Calculated properties

According to r2SCAN-L, Hf2FeCu (P4/mmm) has a mean atomic volume of 16.1 Å^3/atom.
According to AM05, MnFe₂Pt₂Pd (P4/mmm, no. 123) has a mean atomic volume of 13.6 Å^3/atom.
According to PBEsol, RbRaF₆ (P3, no. 143) has a mean atomic volume of 17.5 Å^3/atom.
According to PET-OMat-S (machine-learned potential), TaSi₅Ge₆ (C222, no. 21) has a mean atomic volume of 22.8 Å^3/atom.
At the PBEsol level, AgCu₂GaTe₄ (I4̄2m, no. 121) (under biaxial strain of +1% in the (001) plane) shows a mean atomic volume of 26.9 Å^3/atom.
At the PET-OMat-S (machine-learned potential) level, ordered Mg₁.₅Zn₀.₅PbS₂Se (P1, no. 1) (under biaxial strain of -1.5% in the (001) plane) shows a mean atomic volume of 26.8 Å^3/atom.
According to HSE06, Zr₃Mo₃Ge₂Si (P6̄2m, no. 189) has a mean atomic volume of 17.0 Å^3/atom.
At the LDA level, CdCoO₂ (P4/nmm, no. 129) (remark: not the ground state) shows a mean atomic volume of 10.9 Å^3/atom.